DFT results

| compound | case | functional | remark | Hf 4f7/2 binding energy shift relative to the substrate peak [eV] | Hf 4f7/2 BE shift from the substrate line (initial-state part only) [eV] | Hf 4f7/2 final-state shift vs. the substrate line [eV] |
|---|---|---|---|---|---|---|
| hydroxylated m-HfO₂(1̄11) with terminal and bridging OH coverages of 2.3 and 2.3 nm⁻² | surface Hf atom (bonded to 6 O, and to N of the adsorbate; 1.8 Å below the adsorbate-free surface's top heavy atom; one of 2 alike) beside the adsorbed product of the step O-Hf(NMe2)3* + O → O-Hf(NMe2)2(NMeCH2)* + OH (earlier: Hf(NMe2)4 binds at O-H and loses NMe2 as HNMe2), surface coverage 0.76 nm⁻² | r²SCAN ΔSCF on r²SCAN+rVV10 geometries | its lab check passed, but had no case like this; the product may have lower forms; less sure for a transition metal in a compound | -0.08 | -0.01 | -0.07 |